Within HSEsol, LiO8 (C2) (remark: doubtful: the k-mesh, or the interpolation on it, may be too coarse) is found to have a density of states within about 0.2 eV of the Fermi level of 0.199 states/eV per atom.